{"formula": "L10 NiCu", "xc": "EAM (force field)", "average volume per atom [Å³ per atom]": 11.3}
{"formula": "Ga5P4As", "sg": "#8", "xc": "MACE-MPA-0+D3(BJ) (machine-learned potential)", "average volume per atom [Å³ per atom]": 20.7}